Calculated properties

r²SCAN run on Sc2ZrAg (space group P4/mmm) finished: imaginary dielectric function ε_2 (interband only) at 0.5 eV = 45, imaginary dielectric function ε_2 (interband only) at 0.75 eV = 40, imaginary dielectric function ε_2 (interband only) at 1 eV = 37, imaginary dielectric function ε_2 (interband only) at 1.25 eV = 32, imaginary dielectric function ε_2 (interband only) at 1.5 eV = 23, imaginary dielectric function ε_2 (interband only) at 2 eV = 18
r²SCAN run on Ca2ZnIn2 (space group C2/m) finished: imaginary dielectric function ε_2 (interband only) at 0.5 eV = 42, imaginary dielectric function ε_2 (interband only) at 0.75 eV = 28, imaginary dielectric function ε_2 (interband only) at 1 eV = 26, imaginary dielectric function ε_2 (interband only) at 1.25 eV = 25, imaginary dielectric function ε_2 (interband only) at 1.5 eV = 28, imaginary dielectric function ε_2 (interband only) at 2 eV = 17
r²SCAN run on Hf4InC2Se (space group P-6m2) finished: imaginary dielectric function ε_2 (interband only) at 0.5 eV = 41, imaginary dielectric function ε_2 (interband only) at 0.75 eV = 32, imaginary dielectric function ε_2 (interband only) at 1 eV = 31, imaginary dielectric function ε_2 (interband only) at 1.25 eV = 28, imaginary dielectric function ε_2 (interband only) at 1.5 eV = 19, imaginary dielectric function ε_2 (interband only) at 2 eV = 16
r²SCAN run on ZrNbSnC (space group P-3m1) finished: imaginary dielectric function ε_2 (interband only) at 3 eV = 15, imaginary dielectric function ε_2 (interband only) at 5 eV = 12
r²SCAN run on ZnAl5 (space group Amm2) finished: imaginary dielectric function ε_2 (interband only) at 0.5 eV = 173, imaginary dielectric function ε_2 (interband only) at 0.75 eV = 102, imaginary dielectric function ε_2 (interband only) at 1 eV = 113, imaginary dielectric function ε_2 (interband only) at 1.25 eV = 57, imaginary dielectric function ε_2 (interband only) at 1.5 eV = 38, imaginary dielectric function ε_2 (interband only) at 2 eV = 15
r²SCAN run on Rh6IrGa (space group P4/mmm) finished: imaginary dielectric function ε_2 (interband only) at 0.5 eV = 138, imaginary dielectric function ε_2 (interband only) at 0.75 eV = 99, imaginary dielectric function ε_2 (interband only) at 1 eV = 94, imaginary dielectric function ε_2 (interband only) at 1.25 eV = 93, imaginary dielectric function ε_2 (interband only) at 1.5 eV = 66, imaginary dielectric function ε_2 (interband only) at 2 eV = 36
r²SCAN run on V2Rh5Ir (space group Amm2) finished: imaginary dielectric function ε_2 (interband only) at 0.5 eV = 56, imaginary dielectric function ε_2 (interband only) at 0.75 eV = 48, imaginary dielectric function ε_2 (interband only) at 1 eV = 41, imaginary dielectric function ε_2 (interband only) at 1.25 eV = 45, imaginary dielectric function ε_2 (interband only) at 1.5 eV = 61, imaginary dielectric function ε_2 (interband only) at 2 eV = 68
r²SCAN run on MgZn2Ga3 (space group R-3m) finished: imaginary dielectric function ε_2 (interband only) at 0.5 eV = 174, imaginary dielectric function ε_2 (interband only) at 0.75 eV = 103, imaginary dielectric function ε_2 (interband only) at 1 eV = 78, imaginary dielectric function ε_2 (interband only) at 1.25 eV = 56, imaginary dielectric function ε_2 (interband only) at 1.5 eV = 43, imaginary dielectric function ε_2 (interband only) at 2 eV = 23